Q: What does r²SCAN-D4//ωB97X-D3(BJ) give for the gas-phase DEA reaction TaOCl₂ + e⁻ → TaOCl⁻ + Cl (remark: not checked against measurements)?
A: The thermochemical threshold energy at 0 K is 3.58 eV.

Q: What does B2GP-PLYP-D3(BJ)//ωB97X-D3(BJ) give for the gas-phase dissociative electron attachment e⁻ + c-Si6H12 → H11Si6 (SMILES [SiH]1[SiH2][SiH2][SiH2][SiH2][SiH2]1) + H⁻ (parent molecule: cyclohexasilane) (remark: not checked against measurements)?
A: The thermochemical threshold energy at 0 K is 3.00 eV.

Task: estimate the r²SCAN-D4//ωB97X-D3(BJ) result for the gas-phase dissociative ionization e⁻ + HiPr-amd → CH3CHNHC(CH3)NCH(CH3)2 + CH3⁺ + 2 e⁻ (parent molecule: N,N'-diisopropylacetamidine).
Answer: thermochemical threshold energy at 0 K 13.22 eV

Task: estimate the B2GP-PLYP-D3(BJ)//ωB97X-D3(BJ) result for InF₃⁻ formation by DEA to InF₃·THF with loss of THF in the gas phase (thf: tetrahydrofuran) (remark: not checked against measurements).
Answer: thermochemical threshold energy at 0 K -1.09 eV

Task: estimate the ωB97M-V//ωB97X-D3(BJ) result for the gas-phase dissociative ionization e⁻ + Ni(CO)3(PH3) → Ni(CO)3 + PH3⁺ + 2 e⁻ (remark: not checked against measurements).
Answer: thermochemical threshold energy at 0 K 10.70 eV

Q: What does PBE0-D3(BJ)//ωB97X-D3(BJ) give for the electron-impact fragmentation of PH(OH) gas into the positive ion PH⁺ and the negative ion OH⁻ (remark: not checked against measurements)?
A: The thermochemical threshold energy at 0 K is 12.41 eV.

Q: What does PBE0-D3(BJ)//ωB97X-D3(BJ) give for the gas-phase dissociative electron attachment e⁻ + GaMe(iPr) → GaMe + iPr⁻ (remark: not checked against measurements)?
A: The thermochemical threshold energy at 0 K is 1.43 eV.

Q: What does r²SCAN-D4//ωB97X-D3(BJ) give for the polar dissociation of an isolated TaCl₄(NC₄H₈) molecule to TaCl₃(NC₄H₈)⁺ and Cl⁻ by electron impact (ligand: pyrrolidino) (remark: not checked against measurements)?
A: The thermochemical threshold energy at 0 K is 6.57 eV.